mBJ gives NaAlS2 (R-3m, No. 166) an electron effective mass m* of 0.39 m₀. r²SCAN+D3(BJ) gives C4Cl3CoO4Ge (R3, No. 146) an electron effective mass m* of 2.59 m₀. DFT (PBEsol) gives ZnSb2O6 (C2/m, No. 12) an electron effective mass m* of 0.20 m₀. DFT (PBEsol) gives LuSb2O4Cl (P4/mmm) an electron effective mass m* of 0.25 m₀. rVV10 gives C16H4F10N4 (P-1, No. 2) (at 2 GPa) an electron effective mass m* of 2.57 m₀. DFT (r2SCAN) predicts that SiSn (I-4, No. 82) (-1.6% biaxial strain in the (001) plane) has an electron effective mass m* of 0.26 m₀. rev-vdW-DF2 predicts that SnGeSe2 (Pmn21, No. 31) (-0.5% uniaxial strain along [100]) (remark: doubtful) has an electron effective mass m* of 0.24 m₀. WC gives Ga6PAs5 (R3, No. 146) an electron effective mass m* of 0.04 m₀. GLLB-SC gives Hf4ZrS6Se4 (P3m1, No. 156) (at 0.5 GPa) an electron effective mass m* of 0.64 m₀. WC predicts that Cs2H2SSe (P-1) has an electron effective mass m* of 0.36 m₀. HLE16 predicts that RbKTiCl6 (I-4, No. 82) (remark: doubtful) has an electron effective mass m* of 4.70 m₀. DFT (PBEsol) gives Al7P4Sb3 (R3, No. 146) (-3% biaxial strain in the (11-20) plane, other dimensions held) an electron effective mass m* of 0.30 m₀. r²SCAN+rVV10 predicts that CdGeGa2O5 (P3m1, No. 156) has an electron effective mass m* of 0.25 m₀. hybrid DFT (HSE06) gives In2S3 (Cc, No. 9) an electron effective mass m* of 0.24 m₀. hybrid DFT (HSE06) gives NaCdI3 (R-3, No. 148) (+2% biaxial strain in the (0001) plane, other dimensions held) an electron effective mass m* of 0.29 m₀. WC gives CdSiF6 (R-3, No. 148) an electron effective mass m* of 0.56 m₀.